Calculated properties

- initially clean Ta(110) after adsorption of 13.0 Cl atoms per nm², 0.92 nm^2 surface supercell: r2SCAN+rVV10 (remark: from a provisional projection) back-bond strength as mean ICOHP before modification, Ta–Ta bonds that stay intact at surface Ta bonding to 3 added Cl -2.38 eV, back-bond strength as mean ICOHP after modification, intact Ta–Ta bonds of surface Ta bonded to 3 added Cl -2.07 eV